Calculated properties

A surface Ru atom (bonded to H and 9 Ru; level with the adsorbate-free surface's top heavy atom) beside intact adsorbed Pt(MeCp)Me3 on bare (0001)-oriented ruthenium surface (at a coverage of 0.99/nm²) was studied in r2SCAN+rVV10 (remark: partly dissociated, with a bond stretched by over 18%; at best metastable, as a reacted form is lower), where its length of the Ru–H bond equals 2.00 Å, its minimum Ru–Ru bond length equals 2.58 Å and its upper end of the Ru–Ru bond-length range equals 2.74 Å.